r2SCAN meta-GGA predicts that Ca₄MgS₅ (space group I4/m, tetragonal) has an atomic volume of 22.1 A^3/atom. HSE06 hybrid DFT predicts that KNaPd₃PtSe₆ (space group P3m1, trigonal) has a calculated minimum direct energy gap of 1.84 eV. r2SCAN meta-GGA gives TlIn₈Pb₂ (space group I4/mmm, tetragonal) a formation energy from the elements of 0.01 eV per atom. HSE06 hybrid DFT predicts that LiSb₃O₈ (space group P2₁/c, monoclinic) has a calculated electronic band gap of 3.18 eV. r2SCAN meta-GGA gives ScWC₂ (space group R-3m, rhombohedral) a spin polarization P of the electric current (P < 0 for minority spin) of 0.00 %, a smallest principal plasma frequency of 4.98 eV, a highest Drude plasma frequency along any direction of 5.34 eV, an electron mean free path–resistivity product λρ_0 of 10.2 10⁻¹⁶ Ω m², a ρ_0λ along the optimal transport axis of 9.9 10⁻¹⁶ Ω m² and a ρλ figure of merit along the least favorable axis of 10.7 10⁻¹⁶ Ω m². r²SCANh, of the electrons alone, at long wavelengths predicts that Zn₃ZrTi₂N₆ (space group Cmc2₁, orthorhombic) has a linear birefringence of 0.395 and an index of refraction of 2.902. r²SCAN+rVV10 gives Al₄As₂S₃ (space group Cmc2₁, orthorhombic) an atomic volume of 22.4 A^3/atom. r²SCAN+DMFT at 600 K with no U on the anions and a fixed double counting, paramagnetic, from the conductivity under 0.5 eV gives LiCu₂Mn₆Te₉ (space group Imm2, orthorhombic) (double counting: fixed, bands: r2scan, kelvin: 600, wavelength: 5000) an effective plasma frequency ω_p from the DMFT optical spectral weight below 0.5 eV of 2.24 eV. r²SCAN+DMFT at 600 K with a fixed double counting, paramagnetic, from the conductivity under 0.5 eV gives Sc₂FeCu (space group Fm-3m, cubic) (double counting: fixed, bands: r2scan, kelvin: 600, wavelength: 5000) an effective plasma frequency ω_p from the DMFT optical spectral weight below 0.5 eV of 4.58 eV. r²SCAN+U gives NiAlBO₄ (space group Pnma, orthorhombic) a magnetic moment per atom of 0.00 μB per atom. r2SCAN meta-GGA gives Mg₂NbO₂F₃ (space group Pm, monoclinic) a shear modulus of elasticity of 54.5 GPa and a Young's modulus E of 134 GPa. HSE06, intrinsic part, bands filled at 300 K predicts that SrSn2Bi2 (space group R-3m) has a σ_SH (HSE06) of 168 ħ/e S/cm and an unconventional spin Hall conductivity (HSE06, spin polarisation along the spin flow) of 96 ħ/e S/cm. r2SCAN meta-GGA predicts that the (001) surface of ε-Ag3Sn (space group Pmmn) has a surface energy of 0.68 J m-2. r²SCAN+U predicts that Ba₇Ca₂Mn₅O₂₀ (space group Amm2, orthorhombic) has an atomic volume of 14.8 A^3/atom. r²SCAN+rVV10 predicts that a (010)-oriented PtAg₂H₂ surface (space group Cmcm, orthorhombic) has a surface energy of 0.24 J m-2. r2SCAN meta-GGA predicts that ordered Ga₀.₈Al₀.₂As (space group I-4, tetragonal) has a theoretical density of 4.96 g/cm³, a decomposition energy ΔE_d (compound minus competing phases) of 2 meV per atom and a cohesive energy of 3.42 eV per atom.